crystal & space group & system & functional & V_C formation energy (RPA-corrected) [eV] \\
\hline
Tb2Mo2C3 & C2/m & neutral C vacancy & r2SCAN with the RPA's correction & 1.81 \\